According to HSE06 ΔSCF on r2SCAN+rVV10 geometries, a surface Zn atom (bonded to 2 F and O, and to F of the adsorbate; 1.1 Å below the adsorbate-free surface's top heavy atom) beside reacted F2 (split into 2 × F (on Zn)) on fluorinated wurtzite ZnO(10-10), with 11.9 F per nm² (coverage 0.75 per nm²) (remark: its lab check passed, but had no case like this; the surface is metastable, as it has a lower form; other products may be lower) has a core-level Zn 2p3/2 binding-energy shift (relative to the substrate's own line) of 1.14 eV.
According to r2SCAN ΔSCF on r2SCAN+rVV10 geometries, a surface Zn atom (bonded to 3 S, and to S of the adsorbate; 0.2 Å below the adsorbate-free surface's top heavy atom) beside intact adsorbed EtSH on bare zinc-blende ZnS(110) (coverage 0.82 per nm²) (remark: its lab check passed, but had no case like this) has a core-level Zn 2p3/2 binding-energy shift (relative to the substrate's own line) of -0.14 eV, an initial-state part of the Zn 2p3/2 shift (relative to the substrate's own line) of -0.31 eV and a final-state (screening) part of the Zn 2p3/2 shift (relative to the substrate's own line) of 0.17 eV.